DFT results

| Crystal | Space group | System | Theory | Lattice constant a [Å] | Lattice constant c [Å] | Mean distance from the doped site to its 6 nearest neighbours [Å] | Change in volume per atom [%] |
|---|---|---|---|---|---|---|---|
| K3SeO4F | I4/mcm | H_F center, 1-in-4 replacement | r2SCAN | 7.316 | 11.44 | 2.795 | 1.030 |